Computed values

Compound; System; Functional; Rh-S bond length in the first product (bond formed by the reaction) [Å]; BO_Mayer(Rh–S) of the new bond in product 1; q_Hirshfeld(Rh) in product 1 [e]; Newly formed H–C bond distance in product 2 [Å]; MBO(H–C) for the new bond in the second product
gas-phase protolysis Rh(MeCp)(chd) + CH3SH → Rh(CH3S)(chd) + MeCpH; MeCpH: 1-methylcyclopentadiene, chd: 1,3-cyclohexadiene; ωB97X-D3(BJ); 2.24; 0.87; 0.25; 1.11; 0.92